Calculated properties

## Immm Na2PtO2(001) on I41/amd HfSiO4(110)
r2SCAN+rVV10 results
work of separation: 0.41 J/m²
shortest distance across: 2.48 Å
interface dipole: -0.37 eV